Compound	Symmetry	Functional	Principal component of the electric field gradient at the copper site [×10²¹ V/m²]	η_Q(Cu)	Magnitude of the Cu quadrupole coupling constant [MHz]	Highest NQR transition frequency for Cu [MHz]	Principal component of the electric field gradient at the manganese site [×10²¹ V/m²]	η_Q(Mn)
stannite Cu2MnSnSe4	I-42m	DFT-r2SCAN	-0.71	0.01	3.78	1.89	0.48	0.03